First-principles data

Q: What does rVV10 give for ordered W<sub>0.5</sub>Mo<sub>0.5</sub>S<sub>2</sub> (P-6m2, hexagonal)?
A: The lowest optical phonon at the zone centre (negative if imaginary) is 26.84 cm⁻¹.

Q: What does BKS (force field) give for alpha-quartz SiO2 (P3221)?
A: The lowest optical phonon at the zone centre (negative if imaginary) is 169.1 cm⁻¹.

Task: estimate the CHGNet 0.3.0 (machine-learned potential) result for TiMo2NbO8 (Immm) (remark: doubtful: it relaxed to a cell whose proportions differ from the given one's by over 8%).
Answer: lowest optical phonon at the zone centre (negative if imaginary) -206.9 cm⁻¹

Q: What does MACE-MPA-0 (machine-learned potential) give for Fe2PtNi9 (P4/mmm)?
A: The lowest optical phonon at the zone centre (negative if imaginary) is 91.34 cm⁻¹.

Task: estimate the PET-OMat-S (machine-learned potential) result for PbGeCl<sub>4</sub> (R-3m, rhombohedral).
Answer: lowest optical phonon at the zone centre (negative if imaginary) -110.2 cm⁻¹

Q: What does DFT (PBEsol) give for ZnGeN2 (R3m) (-1.6% biaxial strain in the (0001) plane)?
A: The lowest optical phonon at the zone centre (negative if imaginary) is 116.8 cm⁻¹.

Task: estimate the PET-MAD-S 1.6 (machine-learned potential) result for CdZnPF (P-6m2, hexagonal).
Answer: lowest optical phonon at the zone centre (negative if imaginary) 56.09 cm⁻¹

In experiments on unstrained HfSiO4 (phase not stated), the electronic permittivity is 3.8.
Q: What does DFT-LDA give for HfSiO<sub>4</sub> (I-4m2, tetragonal) (under biaxial strain of +1.5% in the (001) plane, other dimensions fixed)?
A: The lowest optical phonon at the zone centre (negative if imaginary) is 131.8 cm⁻¹, the mean electronic relative permittivity is 3.899, the long-wavelength refractive index (mean over directions) is 1.974 and the birefringence (extraordinary less ordinary index) is 0.038.

Experimentally, unstrained BaZrO3 (Pm-3m) has an electronic permittivity of 4.
Task: estimate the DFT-LDA result for cubic BaZrO3 (Pm-3m) (+1.6% uniaxial strain along [111]).
Answer: lowest optical phonon at the zone centre (negative if imaginary) 90.07 cm⁻¹ and mean electronic relative permittivity 4.933

Task: estimate the PET-OMAD-S (machine-learned potential) result for Ag<sub>2</sub>In<sub>2</sub>Sn (Cm, monoclinic).
Answer: lowest optical phonon at the zone centre (negative if imaginary) 47.20 cm⁻¹

Q: What does MS2 give for a freestanding sheet of GeS (biaxially strained in plane by +1%)?
A: The lowest optical phonon at the zone centre (negative if imaginary) is 93.95 cm⁻¹.

Q: What does DFT (PBEsol) give for Pb<sub>3</sub>ZrTi<sub>2</sub>O<sub>9</sub> (Pmm2, orthorhombic)?
A: The lowest optical phonon at the zone centre (negative if imaginary) is 42.40 cm⁻¹, the mean electronic relative permittivity is 6.622 and the long-wavelength refractive index (mean over directions) is 2.573.